Compound, Symmetry, Method, Result
Ca2 Cu4 Ga1 Sn3, "P-4m2, tetragonal", r2SCAN, mean atoms-in-molecules (AIM) charge on Ca 1.41 e; mean atoms-in-molecules (AIM) charge on Cu -0.45 e; mean atoms-in-molecules (AIM) charge on Ga -0.11 e; mean atoms-in-molecules (AIM) charge on Sn -0.31 e
K1 Mg4 O12 P3, "Pnnm, orthorhombic", r2SCAN, mean atoms-in-molecules (AIM) charge on K 0.89 e; mean atoms-in-molecules (AIM) charge on Mg 1.78 e; mean atoms-in-molecules (AIM) charge on P 3.88 e; mean atoms-in-molecules (AIM) charge on O -1.64 e
Ag1 Se2 Te1, "Pmn2_1, orthorhombic", r2SCAN+rVV10, mean atoms-in-molecules (AIM) charge on Ag 0.35 e; mean atoms-in-molecules (AIM) charge on Te 0.54 e; mean atoms-in-molecules (AIM) charge on Se -0.45 e
MnO2, Fd-3m, r2SCAN+U, mean atoms-in-molecules (AIM) charge on Mn 1.99 e; mean atoms-in-molecules (AIM) charge on O -0.99 e
Ge1 Sn1 Y2 Zn1, "Pmmn, orthorhombic", r2SCAN, mean atoms-in-molecules (AIM) charge on Y 1.65 e; mean atoms-in-molecules (AIM) charge on Zn -0.26 e; mean atoms-in-molecules (AIM) charge on Sn -1.26 e; mean atoms-in-molecules (AIM) charge on Ge -1.79 e
La2Co4GaAl, P-3m1, r2SCAN, mean atoms-in-molecules (AIM) charge on La 1.32 e; mean atoms-in-molecules (AIM) charge on Co -0.91 e; mean atoms-in-molecules (AIM) charge on Ga -0.36 e; mean atoms-in-molecules (AIM) charge on Al 1.35 e
Rb3 S6 Tb1 Y2, "C2/m, monoclinic", r2SCAN+rVV10, mean atoms-in-molecules (AIM) charge on Rb 0.80 e; mean atoms-in-molecules (AIM) charge on Tb 1.96 e; mean atoms-in-molecules (AIM) charge on Y 2.04 e; mean atoms-in-molecules (AIM) charge on S -1.41 e
Br1 Cl1 Cs2 F8, "Immm, orthorhombic", r2SCAN, mean atoms-in-molecules (AIM) charge on Cs 0.95 e; mean atoms-in-molecules (AIM) charge on Br 1.52 e; mean atoms-in-molecules (AIM) charge on Cl 1.21 e; mean atoms-in-molecules (AIM) charge on F -0.58 e
Mg1 P2 Sc2, "P4/mbm, tetragonal", r2SCAN, mean atoms-in-molecules (AIM) charge on Sc 1.56 e; mean atoms-in-molecules (AIM) charge on P -2.09 e
Cs2 Na1 O4 P1, "P2_1/m, monoclinic", r2SCAN, mean atoms-in-molecules (AIM) charge on Cs 0.86 e; mean atoms-in-molecules (AIM) charge on Na 0.89 e; mean atoms-in-molecules (AIM) charge on P 3.83 e; mean atoms-in-molecules (AIM) charge on O -1.61 e
Co3 Mo2 Rh3, "Amm2, orthorhombic", r2SCAN, mean atoms-in-molecules (AIM) charge on Mo 0.84 e; mean atoms-in-molecules (AIM) charge on Co -0.02 e; mean atoms-in-molecules (AIM) charge on Rh -0.54 e
BaLaCuSe2S, Cmcm, r2SCAN+rVV10, mean atoms-in-molecules (AIM) charge on Ba 1.46 e; mean atoms-in-molecules (AIM) charge on La 1.82 e; mean atoms-in-molecules (AIM) charge on Cu 0.34 e; mean atoms-in-molecules (AIM) charge on Se -1.19 e; mean atoms-in-molecules (AIM) charge on S -1.24 e